Calculated properties

At the DFT (r2SCAN) level, RuPt5 (P4/mmm) (remark: metallic, and in good metals electrons carry most of the heat) shows a ratio of bulk to shear moduli (K/G) of 3.17, a v_l of 4.49 km/s, a shear-wave speed c_s of 2.12 km/s, a v_m of 2.38 km/s, a T_D of 288 K and a κ_L,min of 0.80 W/m-K. According to DFT (r2SCAN), Ca3Ni7Zn2 (R-3m) has an unscreened free-electron (Drude) plasma energy of 2.61 eV, a minimum principal-axis bare plasma energy ħω_p,min of 2.40 eV, an energy of the lowest-lying plasmon of 11.56 eV, a plasmonic quality factor −ε_1/ε_2 at 633 nm of 0.42, a fraction of incident sunlight absorbed by an opaque specimen of 38 % and a VLT (10 nm film) of 30 %.